ωB97X-D3(BJ) run on gas-phase oxidative addition Ir(C2H4)Cp + HCl → IrH(C2H4)CpCl finished: net charge on the Ir atom in reactant 1 by Hirshfeld partitioning = 0.16 e, d(Cl–H) of the reacting bond in the second reactant = 1.28 Å, second-reactant Mayer bond order for the Cl–H bond that undergoes reaction = 0.99, Hirshfeld charge of the chlorine atom in the second reactant = -0.13 e
ωB97X-D3(BJ) run on oxidative addition IrCl(CO)2(g) + H2(g) → IrH2Cl(CO)2(g) finished: net charge on the Ir atom in reactant 1 by Hirshfeld partitioning = 0.11 e, length of the H-H bond of the second reactant that undergoes reaction = 0.76 Å, H-H Mayer bond order (reacting bond, second reactant) = 1.00
ωB97X-D3(BJ) run on the gas-phase oxidative addition Ir(acac)(CO)2 + CH3CH2I → Ir(C2H5)(acac)I(CO)2, acac: acetylacetonate finished: net charge on the Ir atom in reactant 1 by Hirshfeld partitioning = 0.09 e, d(C–I) of the reacting bond in the second reactant = 2.13 Å, second-reactant Mayer bond order for the C–I bond that undergoes reaction = 1.03, net atomic charge of the reacting C in reactant 2 by Hirshfeld partitioning = -0.08 e